Calculations on SrZnGa [Imm2] with r2SCAN+D3(BJ)+SOC yield a ΔEf of -0.43 eV atom⁻¹.
Calculations on KNa₂P [Pmmn] ((001) in-plane biaxial strain of +1.5%, no out-of-plane cell relaxation) with HSE06 yield a theoretical band gap of 0.82 eV.
With r2SCAN, we obtain for delafossite ScCuO2 [R-3m] a B0 of 149 GPa.
Calculations on IrBiS [Pca2₁] with r2SCAN yield an average volume per atom of 19.8 A^3/atom.
Calculations on Ta3Hg [Pm-3n] with r2SCAN-L yield a density of states within about 0.2 eV of the Fermi energy of 1.596 states/eV per atom.
Calculations on IrAgCu2 [P4/mmm] (at 2.5 GPa) with LDA yield a lowest ω_opt(Γ) (< 0 if imaginary) of 102.6 cm^-1.
With PET-OMat-S (machine-learned potential), we obtain for CsCuC₂ [P4/mmm] a B0 of 29 GPa.
With PBEsol, we obtain for SbTeS [C2/m] (cell parameters taken from BiTeS) a mean NN distance of 2.602 Å and an average nearest-neighbor distance at the 6-coordinate Sb site of 2.917 Å.
Calculations on ordered Cs₀.₅Rb₁.₅SbF₅ [Amm2] with TPSSh (remark: doubtful: it includes the strain energy of another functional's geometry) yield an enthalpy of mixing ΔH_mix from the Cmcm end members Rb₂SbF₅ and Cs₂SbF₅ of 2.269 meV atom⁻¹.
Calculations on ordered InP₀.₈Sb₀.₂ [Imm2] with AM05 yield a theoretical band gap of 0.00 eV.
Calculations on Cs₂MnF₂Cl₄ [I4/mmm] with PBEsol yield a maximum local spin moment of 2.521 μB.
Calculations on Pt₅Mg [P4/mmm] (cell parameters taken from Pt₅Ag) with HSE06 yield a theoretical band gap of 0.00 eV.
Calculations on Cd2Hg2ZnSe5 [R3m] (+1.2% biaxial strain in the (10-10) plane) with PBEsol yield an average volume per atom of 27.5 A^3/atom.
With HSE06, we obtain for TaW₂ [Fd3̄m] (cell parameters taken from TaV₂) a theoretical band gap of 0.00 eV.
Calculations on ZrAgGa2 [P4/mmm] (at 4.5 GPa) with r2SCAN+SOC yield a density of states within about 0.2 eV of the Fermi energy of 0.322 states/eV per atom and a ⟨vF⟩ of 6.873 10⁵ m/s.
Calculations on Ti₂MoZn [Fm3̄m] with vdW-DF2 yield an average volume per atom of 16.6 A^3/atom.